compound & case & functional & remark & harmonic vibrational frequency (intensity-weighted average) [cm⁻¹] \\
\hline
α-cristobalite SiO2(101) with 4.9 single silanols per nm² & band of the Si-O stretch of OH bonded to Si (mixed with the motion of the slab's own bonds; 3 modes per cell) at the reacting site after the step O-HfCl3* + HCOOH → O-HfCl2(O2CH)* + HCl (earlier: HfCl4 binds at O-H and loses Cl as HCl), 1.6 nm² cell & rev-vdW-DF2 & such values missed their lab check in r2SCAN+rVV10; the product may have lower forms & 931 \\